DFT results

According to rev-vdW-DF2, N at a subsurface interstitial site of Ir(100) (N areal density 1.7 nm⁻², energetically preferred site in the top 2.15 Å of the solid) (remark: the real surface reconstructs, unlike this one) has a height h of N above the top atoms of the bare surface of -0.46 angstrom, a N–Ir NN distance of 1.93 angstrom and a partial charge on N from Bader analysis of -0.77 e.
According to rev-vdW-DF2, N substituting for one Si atom at a depth of 2.8 Å in Si/Ti-terminated C54-TiSi2(131) (indexed with a < b < c, N off-site after relaxation) has a height h of N above the top atoms of the bare surface of -2.90 angstrom, a N displacement from the ideal lattice site of 1.18 angstrom, a N–Si NN distance of 1.81 angstrom, a N–Ti NN distance of 1.96 angstrom, a partial charge on N from Bader analysis of -1.69 e and a maximum relaxation distance of any host atom of 0.47 angstrom.
At the rev-vdW-DF2 level, one nitrogen atom incorporated on the scandium sublattice of Al3Sc at 2.6 Å below the Al/Sc-terminated (111) face (N displaced from the lattice site after relaxation) shows a height h of N above the top atoms of the bare surface of -3.71 angstrom, a N displacement from the ideal lattice site of 1.95 angstrom, a N–Al NN distance of 1.97 angstrom, a N–Sc NN distance of 2.21 angstrom, a partial charge on N from Bader analysis of -2.51 e and a maximum relaxation distance of any host atom of 0.16 angstrom.
According to rev-vdW-DF2, the TS for inward diffusion of N at Ru(0001) (θ_N = 5.2 nm⁻² (3 atoms/cell), least-bound adatom between its lowest on-surface minimum and its lowest subsurface minimum at depth ≤ 2.15 Å, rest of the adlayer still adsorbed) has a height h of N above the top atoms of the bare surface of -0.77 angstrom, a N–Ru NN distance of 1.83 angstrom, a distance between N and its nearest N neighbour in the adsorbed layer of 2.75 angstrom and a partial charge on N from Bader analysis of -0.89 e.
At the rev-vdW-DF2 level, subsurface interstitial N under the Al-terminated θ-CuAl2(001) surface (1.4 N atoms/nm², most stable site up to 2.15 Å deep) shows a height h of N above the top atoms of the bare surface of -1.37 angstrom, a N–Al NN distance of 1.83 angstrom and a partial charge on N from Bader analysis of -2.46 e.
According to rev-vdW-DF2, the TS for inward diffusion of N at Rh(110) (N at 1.6 at./nm², between its strongest binding sites 0 to 2.15 Å and 2.15 to 4.3 Å under the surface) (remark: run without spin, though it may be magnetic) has a height h of N above the top atoms of the bare surface of -3.15 angstrom, a N–Rh NN distance of 1.83 angstrom and a partial charge on N from Bader analysis of -0.75 e.
According to rev-vdW-DF2, the transition state for diffusion of N into the W(110) surface (the most weakly bound atom of an adsorbed layer of 5.3 N atoms/nm² (3 per cell), with the others left on the surface, between its most stable site on the surface and that up to 2.15 Å deep) has a height h of N above the top atoms of the bare surface of -0.16 angstrom, a N–W NN distance of 1.94 angstrom, a distance between N and its nearest N neighbour in the adsorbed layer of 2.70 angstrom and a partial charge on N from Bader analysis of -1.39 e.
At the rev-vdW-DF2 level, substitutional N at a top-layer Al site of the Al-terminated NiAl(100) surface (N displaced from the lattice site after relaxation) (remark: metastable, as the impurity lies over 1 eV lower away from the site) shows a height h of N above the top atoms of the bare surface of -1.10 angstrom, a N displacement from the ideal lattice site of 1.10 angstrom, a N–Al NN distance of 1.89 angstrom, a N–Ni NN distance of 1.95 angstrom, a partial charge on N from Bader analysis of -1.39 e and a maximum relaxation distance of any host atom of 0.20 angstrom.
According to rev-vdW-DF2, N-doped stepped Mo(321) (one dopant atom on the Mo site 2.3 Å below the surface) (N displaced from the lattice site after relaxation) (remark: a host atom moved far off its site) has a height h of N above the top atoms of the bare surface of -3.31 angstrom, a N displacement from the ideal lattice site of 1.18 angstrom, a N–Mo NN distance of 2.05 angstrom, a partial charge on N from Bader analysis of -1.38 e and a maximum relaxation distance of any host atom of 1.48 angstrom.
According to rev-vdW-DF2, N at a subsurface interstitial site of Pt(111) (adsorbate density 4.2 N nm⁻² (2/cell), lowest-energy subsurface position of the weakest-bound atom for depths down to 2.15 Å, remaining adsorbates on the surface) has a height h of N above the top atoms of the bare surface of -0.33 angstrom, a N–Pt NN distance of 1.92 angstrom, a distance between N and its nearest N neighbour in the adsorbed layer of 4.52 angstrom and a partial charge on N from Bader analysis of -0.64 e.
At the rev-vdW-DF2 level, substitutional N at the Si site 5.0 Å below the Si/Ti-terminated TiSi(210) surface (axes b < c < a) shows a height h of N above the top atoms of the bare surface of -5.17 angstrom, a N displacement from the ideal lattice site of 0.70 angstrom, a N–Ti NN distance of 1.93 angstrom, a partial charge on N from Bader analysis of -1.55 e and a maximum relaxation distance of any host atom of 0.42 angstrom.
According to rev-vdW-DF2, a single N-for-Si substitution in the terminating Ni/Si plane of NiSi(111) (indexed with b < a < c, N off-site after relaxation) has a height h of N above the top atoms of the bare surface of 0.29 angstrom, a N displacement from the ideal lattice site of 2.36 angstrom, a N–Si NN distance of 1.70 angstrom, a N–Ni NN distance of 2.12 angstrom, a partial charge on N from Bader analysis of -1.88 e and a maximum relaxation distance of any host atom of 0.26 angstrom.
At the rev-vdW-DF2 level, the Si-terminated ZrSi2(021) surface with one Si atom at 0.4 Å depth replaced by N (axes c < a < b, N relaxes off the site) shows a height h of N above the top atoms of the bare surface of 0.08 angstrom, a N displacement from the ideal lattice site of 2.22 angstrom, a N–Si NN distance of 1.76 angstrom, a N–Zr NN distance of 2.13 angstrom, a partial charge on N from Bader analysis of -1.74 e and a maximum relaxation distance of any host atom of 0.18 angstrom.
According to rev-vdW-DF2, one nitrogen atom incorporated on the titanium sublattice of Ti5Si3 at 5.1 Å below the Si/Ti-terminated (0001) face (N displaced from the lattice site after relaxation) has a height h of N above the top atoms of the bare surface of -3.75 angstrom, a N displacement from the ideal lattice site of 2.40 angstrom, a N–Ti NN distance of 2.06 angstrom, a partial charge on N from Bader analysis of -1.59 e and a maximum relaxation distance of any host atom of 0.15 angstrom.
According to rev-vdW-DF2, the transition state for diffusion of N into the Al-terminated RuAl(100) surface (the most weakly bound atom of an adsorbed layer of 9.8 N atoms/nm² (7 per cell), with the others left on the surface, between its most stable site up to 2.15 Å deep and that 2.15 to 4.3 Å deep) (remark: the saddle leads to a state with another adatom moved) has a height h of N above the top atoms of the bare surface of -1.26 angstrom, a N–Ru NN distance of 1.82 angstrom, a N–Al NN distance of 2.00 angstrom, a distance between N and its nearest N neighbour in the adsorbed layer of 2.66 angstrom and a partial charge on N from Bader analysis of -1.41 e.
According to rev-vdW-DF2, nitrogen replacing one silicon atom 2.3 Å beneath the tetragonal MoSi2(110) surface terminated by molybdenum and silicon (N displaced from the lattice site after relaxation) has a height h of N above the top atoms of the bare surface of -2.35 angstrom, a N displacement from the ideal lattice site of 0.90 angstrom, a N–Si NN distance of 1.90 angstrom, a N–Mo NN distance of 1.93 angstrom, a partial charge on N from Bader analysis of -1.48 e and a maximum relaxation distance of any host atom of 0.36 angstrom.